Calculated properties

DFT (PBEsol) predicts that the asymmetric Σ75 grain boundary (3 $\bar{4}$ 0)/(2 $\bar{1}$1 10) (52.2°) of Cu (fcc) with O at the interface (lowest arrangement found, 8.34 solute atoms per nm²) (remark: not checked against measurements; a lower structure may exist) has an E$_{seg}$ relative to the most stable site in bulk Cu, averaged per solute atom (negative if bound) of -1.27 eV.